At the PET-OMAD-S (machine-learned potential) level, In4GaP3As2 [Imm2] shows a volume of 25.3 Å3/atom.
According to r2SCAN, monoclinic Ga₃Al₅PAs₇ [Pm] (uniaxially strained by +1.6% along [001]) has a volume of 22.7 Å3/atom.
According to HSE06, orthorhombic InAl₃As₃Sb [Amm2] has a conduction-band effective mass of 0.11 mₑ.
At the HSE06 level, cubic Sr₂MoCdO₆ [Fm3̄m] (remark: doubtful) shows a directionally averaged hole effective mass (harmonic mean) of 0.608 mₑ.
At the r2SCAN level, tetragonal AuInS₂ [P4₂/m] (remark: doubtful: it relaxed to a cell whose proportions differ from the given one's by over 8%) shows a calculated band gap Eg of 3.12 eV.
According to MACE-MPA-0 (machine-learned potential), BaBiN3 [Pm-3m] (remark: without LO-TO splitting) has a highest phonon wavenumber at q = 0 (without LO–TO splitting) of 449 cm-1.
At the LDA level, CrB-type vanadium monoboride (uniaxial strain ∥ [100]: -2.25%, transverse dimensions constant) shows a density of states N(E) averaged over approximately EF ± 0.2 eV of 0.306 states/eV per atom and a mean Fermi speed of 4.162 10⁵ m/s.
According to rVV10, C2H2N2S [Pnma] (remark: without LO-TO splitting) has a highest phonon wavenumber at q = 0 (without LO–TO splitting) of 3353 cm-1.
According to GW (G₀W₀@PBEsol), monoclinic ordered Ta₁.₅Nb₀.₅O₅ [Cm] (under 8 GPa pressure) (remark: doubtful: the cell's symmetry or starting geometry may have kept it from a lower structure) has a calculated band gap Eg of 3.97 eV.
At the rVV10 level, C26H12Cl4GaTe14 [P21/m] shows a formation energy from the elements of 0.21 eV/atom.
According to PBEsol, tetragonal AgAu₂PSe₄ [I4̄2m] has a calculated band gap Eg of 0.00 eV.
At the r2SCAN level, rhombohedral Zr₂IrRu₃ [R3̄m] (+1.5% (0001) biaxial strain) shows a strain along the (0001) plane normal of -1.359 %.
According to r2SCAN+D3(BJ), monoclinic C₁₈H₁₀S₂ [P2₁/c] has a lowest ω_opt(Γ) (< 0 if imaginary) of 49.93 cm-1.
At the PBEsol level, Cs2BaClI3 [Immm] shows a calculated direct band gap of 3.768 eV.
At the r2SCAN level, tetragonal TaPt₂Al₃ [P4/mmm] shows a ρ of 11.96 g/cm³, an average nearest-neighbor distance of 2.696 Å, a length of lattice vector a of 2.882 Å, a cell parameter along the c axis of 10.89 Å and a Pt-site bond length averaged over the 8 nearest neighbours of 2.664 Å.
At the AM05 level, B2 RhAl [Pm-3m] (-1.5% biaxial strain in the (001) plane) shows a volume of 12.9 Å3/atom.